At the RPBE level, the (0 0 1) surface of scandium bismuth selenide Sc5Bi4Se (space group #87) shows an adsorption energy of CO by RPBE of -0.68 eV. At the DFT (r2SCAN) level, the barium tin oxide Ba4Sn3O10 (space group #139) (spin-paired calculation) shows a volume of 15.1 Å³ per atom. According to r2SCAN+rVV10, RuIn15Ga16Sb32 (space group C2) has a shear modulus of 24 GPa and a Young's modulus of 62 GPa. At the DFT (r2SCAN) level, V3Cr2 intermetallic (space group #139) shows a bulk modulus of 159 GPa. At the DFT (r2SCAN) level, B2 Ce3 N4(0 0 1) surface (space group #71) shows a work function of 2.05 eV. According to DFT (r2SCAN), chalcopyrite InGaP2(1 0 1) surface (space group #122) has a surface energy of 1.03 J/m². According to r2SCANh, BaVTeO6 (space group P-31c) has a largest atomic moment of 0.80 μB, a magnetisation of 0.00 T and a lead of parallel spins over the best other order of -6 meV per magnetic atom. According to DFT (r2SCAN), the sodium yttrium magnesium oxide NaYMg30O32 (space group #123) has a calculated band gap of 5.44 eV. According to hybrid DFT (HSE06), Bi31 Fe1 O32 Se16 (space group #99) has a calculated band gap of 1.01 eV. At the DFT (r2SCAN) level, Ti4Al3 intermetallic (space group #191) shows a calculated band gap of 0.00 eV. According to r2SCAN+rVV10, the (10-12) surface of YRh3 intermetallic (space group #194) has a surface energy of 2.34 J/m². At the DFT (r2SCAN) level, Sc6PdTe2 (space group P-62m) shows a volume of 22.2 Å³ per atom. According to DFT (r2SCAN), LaPdCu intermetallic (space group #187) has a shear modulus of 16 GPa and a Young's modulus of 44 GPa. According to r2SCAN+rVV10, Ga3 N20 Ni1 O56 (space group #1) has a calculated band gap of 0.86 eV. According to DFT (r2SCAN), the (0 0 1) surface of dysprosium ruthenium germanide Dy2RuGe2 (space group #12) has a work function of 3.30 eV. At the HSE06, as a correction to r2SCAN level, the (0001) surface of BiGaTeO6 (space group P312) (atoms: as cut, against: SiC) shows an ionisation energy by HSE06 of 4.10 eV and an electron affinity by HSE06 of 0.47 eV. At the DFT (r2SCAN) level, the sodium niobium oxide NaNb2O4 (space group #57) (remark: the magnetic order is undecided) shows a magnetic moment of 0.07 μB per atom. At the DFT (r2SCAN) level, Mg8 P1 Pd40 Sb7 (space group #139) shows a magnetic moment of 0.00 μB per atom. At the an optimally tuned hybrid (PBE-based) level, α-strontium phosphate shows a tuned share of exact exchange at short range of 34.2 % and a spread of the Wannier function that it's tuned on of 2.01 Å². According to DFT (r2SCAN), the (1 0 0) surface of Ru2VIn intermetallic (space group #225) has a surface energy of 2.36 J/m². At the r2SCAN+rVV10 level, the (100) surface of Hg2SnSiP4 (space group I-4) shows a surface energy of 0.84 J/m². According to OFR2, the iron iridium silicide Fe5IrSi2 (space group #115) has a largest atomic moment of 2.68 μB, a magnetisation of 1.25 T, a size of the spin polarisation at Fermi level of 18 % and a lead of parallel spins over the best other order of 56 meV per magnetic atom. At the DFT (r2SCAN) level, Cd7 Hg16 Mg8 S32 Sn1(1 1 0) surface (space group #121) shows a surface energy of 0.35 J/m². According to r2SCAN+rVV10, sanmartinite (zinc tungstate) has a density of 8.00 g/cm³, an energy above competing phases of -74 meV/atom and a cohesive energy of 5.76 eV/atom. Experiment gives it a density of 7.872 g/cm³ (wolframite, 298 K, X-ray diffraction).